[r²SCAN+U] FeVO2(OH)2 (Fdd2): ρ = 4.35 g/cm³
[r2SCAN] CsCuF4 (P-62m, no. 189): atomic volume = 16.6 A^3/atom
[r2SCAN] silver tetrafluoroaurate (AgAuF4) (P4/mcc, no. 124): heat of formation = -1.24 eV atom⁻¹
[r²SCAN+rVV10] Br4CrK2 (P-1, no. 2): maximum local moment m_max = 3.55 μB, saturation magnetization = 0.00 T, energy gain of the FM state over the most stable alternative spin configuration = -3.2 meV per magnetic atom
[PBE] Ag4K2Se3 (P-4m2, no. 115): ρ = 3.08 g/cm³, cohesive energy (E_coh) = 2.64 eV atom⁻¹
[HSE06] sodium metaperiodate (NaIO4) (P21/c, no. 14): theoretical minimum direct band gap = 3.06 eV, ρ = 4.63 g/cm³ [observed: NaIO4 (scheelite type, I41/a): density = 4.174 g/cm³ (single crystal, X-ray density, X-ray diffraction)]
[HSE06] Cl2O2Ta (Cmmm, no. 65): theoretical electronic band gap = 1.98 eV
[r2SCAN] Ag2CdGeSeS3 (Pmn21): ρ = 5.02 g/cm³, energy above the lowest-energy combination of other phases = 7 meV/atom, cohesive energy (E_coh) = 3.18 eV atom⁻¹
[r²SCAN+rVV10] Cl5CsInLi (P4/nmm, no. 129): heat of formation = -1.79 eV atom⁻¹
[r²SCAN+U] trivanadium heptaoxide (V3O7) (P21/m, no. 11): atomic volume = 14.4 A^3/atom
[r2SCAN] Cu2LiSe4Ta (P-42m, no. 111): heat of formation = -0.79 eV atom⁻¹
[r2SCAN] Co2CuS4V (Cmm2, no. 35): ρ = 3.96 g/cm³, energy above the lowest-energy combination of other phases = 34 meV/atom, cohesive energy (E_coh) = 4.41 eV atom⁻¹